Calculated properties

cleavage of the Ge–O bond by HF in water for the Ge(OGeH₃)₂(OH)-OGeH₃ cluster model of GeO₂, 3 extra explicit H2O, [etchant] = 1 M, associative pathway; LC-ωPBE-D3(BJ)/SMD//B3LYP-D4 (remark: this method missed its lab check); Gibbs energy change ΔG for forming the prereaction complex from the separated reactants at 25 °C 12.7 kJ mol⁻¹; G(TS1) − G(separated reactants) for Ge–F formation at 25 °C 50.9 kJ mol⁻¹; Gibbs energy change from the separated reactants to the first intermediate (adduct) at 25 °C 30.9 kJ mol⁻¹; G(TS2) − G(separated reactants) for H transfer at 25 °C 34.5 kJ mol⁻¹; Gibbs energy ΔG of the 2nd intermediate (addition complex) relative to the infinitely separated reactants at 25 °C 16.1 kJ mol⁻¹; Gibbs free energy of the third intermediate (adduct) relative to the separated reactants at 25 °C 17.7 kJ mol⁻¹
H-free amorphous silicon oxycarbide with 9 at.% C (Si₄₂C₁₀O₆₄ model), reaction Si-C + HCl → Si-Cl + H-C of one molecule with one Si-C bond, r(Si–C) = 1.88 Å, one bond chosen for a low product energy, attacked SiO_3C_1, leaving CSi_4, angles to the bond 108°, 110°, 128°; rev-vdW-DF2 on r²SCAN+rVV10 geometries (remark: barely checked against measurements; the glass is a bond-switching model; other bonds change too; probably about 0.2 eV too low, to judge by coupled cluster on molecules; the highest of 2 saddles); transition state energy ETS (referenced to the free gas and pristine glass) 2.81 eV; activation energy Ea from the lowest-energy pre-reaction state at the bond 3.24 eV
Rh(acac)(cod) adsorbed on Rh(211) precovered with 7.3 CO per nm², 1.78 nm² cell, acac: acetylacetonate, cod: 1,5-cyclooctadiene; r²SCAN+rVV10//rev-vdW-DF2 (remark: the same calculation in rev-vdW-DF2 missed its lab check on clean surfaces; the slab's lower magnetic state isn't used); E_ads (negative if bound) -2.67 eV; adsorption energy relative to that on the clean surface (positive = destabilized) 1.59 eV
trigonal Pt₂Al₃ (P3̄m1), freestanding 0.21 nm thick membrane with (011̄2) surface orientation, made, 3-atomic-layer film with current flowing along [21̄1̄0] at 300 K; PBEsol + non-self-consistent spin-orbit coupling on rescaled r²SCAN geometries (remark: not checked against measurements; very sensitive to the Fermi level); Sharvin conductance per width GSh/W at a Fermi-level offset of -0.2 eV 2.91 G₀/nm; Sharvin conductance per width GSh/W at a Fermi-level offset of -0.1 eV 1.67 G₀/nm; Sharvin conductance per width GSh/W at a Fermi-level offset of +0.1 eV 3.09 G₀/nm; Sharvin conductance per width GSh/W at a Fermi-level offset of +0.2 eV 4.04 G₀/nm
clean Cu(111), N atom (bonded to 3 C and Al) of intact adsorbed AlH3(NEtMe2), adsorbed at a surface density of 1.14 × 10¹⁴ per cm²; RPBE ΔSCF on r²SCAN+rVV10 geometries (remark: its lab check passed, but had no case like this; at best metastable, as a reacted form is lower; the hole is probably overscreened in this small cell); N 1s BE (vs. EF, one-point calibration to experiment) 401.30 eV
a 6-atom Nb cluster on TiN(111), with a full layer of O in the places of the next N, unreacted with the surface; PBEsol (remark: the same calculation in r2SCAN+rVV10 missed its lab check; a larger cell may hold a lower, longer shape; an idealized termination); energy of the heaped or upright form relative to the flat-lying form -2.09 eV
wz-Zn₀.₆₇Mg₀.₃₃O with a cation-site Be concentration of 4.17%, no applied stress, one SQS realization with cell contents Zn₃₀Mg₁₆Be₂O₄₈; LDA (remark: the same calculation in HSE06 missed its lab check); calculated electronic band gap (counting any defect levels) 1.70 eV
Σ3 (112)[11̄0] symmetric tilt grain-boundary diffusion of the substitutional Nb–vacancy pair, vacancy on Ni sites, in CsCl-type NiAl; RPBE (remark: not checked against measurements; a path might leave an antisite behind; a lower path may exist); migration energy barrier in the [111̄] direction 2.79 eV
4H-SiC (P63mc), S on C's site next to S on C's site, 4H polytype, charge +1, spin 1/2, on the hexagonal site of C and the quasi-cubic site of C, about Cs symmetry, nucleus: C with 4 Si at 1.84 to 1.89 Å, 1.84 Å from the atom with the most spin; r²SCAN on HSE06 geometries (remark: in a test radical the isotropic part was over 25% off the all-electron value); ¹³C isotropic hyperfine parameter a_iso 43.2 MHz; ¹³C anisotropic hyperfine parameter b (A∥ = a + 2b) 1.40 MHz
β-Si3N4 (P63/m), Hf on Si's site next to a vacancy of N, on the N site with 3 Si neighbours at a mean 1.73 Å, net spin 1 μB at charge +2 and 0 μB at charge +1; HSE06 (remark: one charge is never the lowest (negative U); one vibration describes it poorly; such values missed their lab check); ħΩ (charge +2, +2/+1 configuration coordinate) 22 meV; S (q = +1, from the q = +2 geometry) 46; ħΩ (charge +1, +2/+1 configuration coordinate) 34 meV; free-to-bound emission linewidth at 0 K (electron capture in charge state +2) 0.47 eV
hydroxylated α-cristobalite SiO₂(101) (single silanols, 4.9 OH/nm²), band of the O-H stretch of OH bonded to Hf (the highest in wavenumber of 3 such; one mode per cell) at the reacting site before the step Hf-O-H* + TiCl4 → Hf-O-TiCl3* + HCl (earlier: HfCl4 binds at O-H and loses Cl as HCl, then H2O replaces the grafted group's Cl with OH, releasing HCl (three times)), supercell cross-section 1.6 nm²; r²SCAN+rVV10; average length of the bonds undergoing the stretching vibration 0.954 Å; longitudinal Cartesian force constant between the bonded atoms 53.3 eV/Å²
amorphous Ga-Zn-O with Ga:Zn = 1:5, Zn atom (bonded to 4 O; 3.18 Å from the defect) at interstitial H (charge -1; as H on metal; nearest metals Zn at 1.6 Å, Ga at 2.6 Å, Zn at 2.7 Å, Zn at 3.0 Å and Ga at 3.0 Å); r²SCAN (remark: such values missed their lab check; a learned potential made the glass; usually not the lowest form at this charge; includes a lasting rearrangement of the glass); C_Q (e²qQ/h) of ⁶⁷Zn 14.1 MHz; quadrupolar asymmetry 0.05
an interstitial N2 molecule in amorphous Ga-Zn oxide (Ga:Zn = 2:1), mean over sites beside voids; r²SCAN (remark: a learned potential made the glass; not checked against measurements; a lower hop is often missed; one hop doesn't show how mobile it is); smallest site-to-site hopping barrier of N₂ (one hop, charge 0) 1.34 eV
bixbyite In₂O₃ (Ia3̄), indium-site zinc neighboring indium-site magnesium (ZnIn–MgIn), charge -1, spin 1/2, on the In site with 6 O at a mean 2.18 Å and the In site with 6 O at a mean 2.19 Å, about C1 symmetry, nucleus: O with 4 In at 2.15 to 2.25 Å, 2.71 Å from the atom with the most spin; r²SCAN on HSE06 geometries (remark: this charge is never the stable one); CQ(¹⁷O) -0.93 MHz; N↑ − N↓ in the atom's Voronoi cell 0.070 electrons
Cu_2/θ-TaN(0001) with 1 ML NH occupying the next N sites, no chemical reaction with the support; RPBE (remark: the same calculation in r2SCAN+rVV10 missed its lab check; an idealized termination); energy of the heaped or upright form relative to the flat-lying form -0.68 eV
the reaction 3 Al(CH3CH(CH2)CH3)3(g) + Ni(CO)4(g) → NiAl3(s) + 9 CH3C(CH2)CH3(g) + 4 CO(g) + 9/2 H2(g); rev-vdW-DF2 (remark: this method missed its lab check, putting depositions too far uphill); E_elec(products) − E_elec(reactants) 7.41 eV; Gibbs free energy of reaction at 200 °C and 1 bar partial pressure of each gas -3.35 eV; Gibbs free energy of reaction at 300 °C and 1 bar partial pressure of each gas -5.28 eV; Gibbs free energy of reaction at 400 °C and 1 bar partial pressure of each gas -7.21 eV
sinoite (Si₂N₂O), silicon-site scandium (ScSi), charge 0, spin 1/2, about C1 symmetry, nucleus: Sc with 1 O at 1.87 Å and 4 N at 1.98 to 2.86 Å, part of the defect, 2.19 Å from the atom with the most spin; HSE06; N↑ − N↓ in the atom's Voronoi cell -0.008 electrons; Ns↑ − Ns↓ in the atom's PAW sphere -0.002 electrons; l = 1 component of the spin population in the atom's PAW sphere -0.002 electrons; d-projected spin magnetization within the atom's PAW sphere -0.009 electrons
amorphous HfO₂ with a surface OH density of 6.7 nm⁻², band of the symmetric Si-C stretch of CH3 bonded to Si (one mode per cell) at the reacting site after the step O-H* + SiMe3(NMe2) → O-SiMe3* + HNMe2, supercell cross-section 1.2 nm²; rev-vdW-DF2 (remark: such values missed their lab check in r2SCAN+rVV10; one small patch, and a learned potential made the glass; the product may have lower forms); ν̃_harm 604 1/cm
amorphous Ga-Zn oxide (Ga:Zn = 1:2), hydroxyl's O at interstitial H (charge +1); LAK ΔSCF on r²SCAN geometries (remark: a learned potential made the glass; without the cell's charged background, about 0.2 eV higher per unit of positive charge; most sites include a lasting rearrangement of the glass); average O 1s chemical shift from the mean oxygen binding energy in the defect-free film (27 sites) 1.46 eV; O 1s core-level binding energy shift relative to the O average in the defect-free film (minimum over 27 sites) 0.71 eV; O 1s binding energy minus its mean over O atoms in the defect-free film, highest of 27 sites 2.51 eV; O 1s core-level binding energy shift relative to the O average in the defect-free film, averaged over the 7 sites bonded to 1 Ga and 1 Zn 1.34 eV; O 1s core-level binding energy shift relative to the O average in the defect-free film, averaged over the 6 sites bonded to 1 Ga and 2 Zn 1.68 eV; mean O 1s core-level binding-energy shift over the 3 sites bonded to 2 Zn (relative to the O mean in the defect-free film) 0.80 eV
cubic Zn₄SeS₃ (P4̄3m), titanium interstitial (Tiᵢ), ordered phase of the alloy; r²SCAN (remark: the spin is unsure; a lower state may be missing); number of unpaired electrons (q = +4) 0.0; number of unpaired electrons (q = +3) 1; number of unpaired electrons (q = +2) 2; number of unpaired electrons (q = +1) 3; m_loc(Ti), q = +3, PAW-sphere projection 0.89 μB; m_loc(Ti), q = +2, PAW-sphere projection 1.53 μB
reaction Al(N(CH3)2)3* → Al(N(CH3)2)2* + N(CH3)2* on Al-terminated RuAl(100) precovered with 3.1 N(CH3)2 per nm², cell cross-section 1.61 nm^2; harmonic transition-state theory on r²SCAN+rVV10//rev-vdW-DF2 (remark: the same calculation in rev-vdW-DF2 missed its lab check on clean surfaces' barriers; the layer rearranges into a higher form than its reference, and a lower one may exist; the search may have missed a lower arrangement of the layer; any barrier to entering the layer is left out; may be too fast, as any rise to the separated fragments isn't counted); log10 of the probability of reaction per impinging gas molecule at 300 °C, provided the layer does not block it 0.0
perovskite-phase SrZrO₃ with Sn occupying 4 of the Zr sites in 8 formula units, one SQS supercell relaxed to zero stress, P1̄ symmetry; r²SCAN+rVV10 (remark: not checked against measurements); mean bond distance around Sr 2.683 Å; shortest Sr bond length 2.503 Å; effective coordination number (ECN) of strontium 8.2; maximum deviation of strontium from its ideal crystallographic position 0.19 Å; mean bond distance around Zr 2.086 Å; shortest Zr bond length 2.076 Å
C_ad on ScSi(010) (Sc termination), axes c < a < b, 1.7×10¹⁴ C atoms/cm², most stable site; rev-vdW-DF2; largest atomic displacement in the host lattice 0.27 Å; elastic energy of the host crystal 0.48 eV
wz-BeO with a cation-site Zn concentration of 8.33%, zero stress, single Be₄₄Zn₄O₄₈ SQS, homogeneous polarization switching via the nonpolar h-BN-like phase; r²SCAN+rVV10 (remark: not checked against measurements); energy barrier for polarization reversal 275.2 meV per formula unit; reaction energy of polarization switching, E_final − E_initial, without dopant rearrangement 0.1 meV per formula unit
the reactant complex of the gas-phase oxidative addition Pt(PF3)3 + CH3CH2I → Pt(C2H5)I(PF3)3, singlet; PBE0-D3(BJ)//ωB97X-D3(BJ) (remark: not checked against measurements); enthalpy change from the free reactants at 298 K -54.0 kJ mol⁻¹
cubic C (Fd3̄m), substitutional iridium (IrC), in the q = -1 charge state; r²SCAN + T-matrix (remark: not checked against measurements); f_res,min from the phonon scattering phase shifts, sharp or broad resonance 4.7 THz
lutetium-doped Hf₀.₅Zr₀.₅O₂, monoclinic P21/c polymorph, 6.25% cation-site substitution, 1.56% of O sites vacant as compensation, in-plane lattice fixed to the polar phase's (001) plane at -2% biaxial strain, most stable orientation of this phase, one Hf₁₅Zr₁₅Lu₂O₆₃ special quasirandom structure; r²SCAN (remark: not checked against measurements); ΔE relative to the polar Pca2_1 film -37.1 meV per formula unit
interstitial O near the interface of Si2N2O on Si(001), 0.3 Å into the Si from interface 2, bonded to 2 Si at charge 0, bonded to 2 Si at charge -2; HISS (remark: one site in one model; its rebonding leaves an atom further out short of a bond; the defect moves or rebonds away from this site; the same calculation in HSE06 missed its lab check); effective U for charge state -1 -2.16 eV
amorphous In-Ga-Zn oxide (In:Ga:Zn = 3:2:1), In atom (bonded to 6 O; 2.56 Å from the defect) at interstitial H (charge -1; as a hydroxyl; nearest metals Ga at 2.3 Å, In at 2.3 Å, In at 2.6 Å, In at 2.9 Å and Ga at 2.9 Å); r²SCAN (remark: not checked against measurements; a learned potential made the glass; it may ionize in a larger cell; metals trap two of the electrons, and in HSE06 such forms are almost never as stable as charge +1; without the cell's charged background, about 0.2 eV higher per unit of positive charge; with the core hole its sign may differ); ΔEB(In 1s, initial state) with respect to the pristine-film In average -0.41 eV; initial-state ΔBE(In 1s) vs. the same atom without the defect -0.36 eV
rutile (TiO₂), titanium-site iridium (IrTi), charge +2, spin 3/2, about D2h symmetry, nucleus: O with 1 Ir at 1.94 Å and 2 Ti at 2.01 to 2.02 Å, 1.94 Å from the atom with the most spin, mean of 2 alike; r²SCAN on HSE06 geometries (remark: in a test radical the isotropic part was over 25% off the all-electron value); isotropic ¹⁷O hyperfine constant A_iso -3.58 MHz; ¹⁷O anisotropic HFCC A_aniso (A∥ = A_iso + 2A_aniso) -3.18 MHz
La interstitial in a-Ni₅₅W₄₅, inserted into the largest voids, then relaxed, average over sites; r²SCAN (remark: a learned potential made the glass); q_Bader(La) at the energy minimum 0.95 e; Bader atomic volume of La in the relaxed resting position 17.6 Å^3; La magnetic moment at the energy minimum 0 μB; nearest-neighbour distance from La at its equilibrium position 2.52 Å
reaction Ir(Me-amd)(CO)2* + O* → Ir(CH3NC(CH3)NCH2)(CO)2* + OH* on Ir(111) precovered with 7.4 O per nm², 1.61 nm² cell, Me-amd: N,N'-dimethylacetamidinate; r²SCAN+rVV10//rev-vdW-DF2 (remark: the same calculation in rev-vdW-DF2 missed its lab check on clean surfaces' barriers); Ea relative to separately adsorbed reactants 1.22 eV